Task: estimate the r2SCAN+D3(BJ) result for In3NaP2S2 (P-4m2).
Answer: atomic volume 25.9 Å3/atom